Formula, Space group, Functional, Formation energy [eV atom⁻¹]
KYSSe, R3m, MS1, -2.0
ZnInAlSe4, "I-4, no. 82", hybrid DFT (HSE06), -0.9
Ga4P2AsSb, "Pmm2, no. 25", SCAN, -0.3
Au2AgSn3In2, "P-4m2, no. 115", SevenNet-l3i5 (machine-learned potential), 0.0
Sn2ZrTiS4Se4, "C2/m, no. 12", r2SCAN+D3(BJ), -1.0
AuBiW2O8, P-1, vdW-DF-C09, -1.8
Cd2Sc2O5, "R3m, no. 160", hybrid DFT (HSE06), -2.4
Al2Sn2Si2O11, "P-1, no. 2", rVV10, -2.4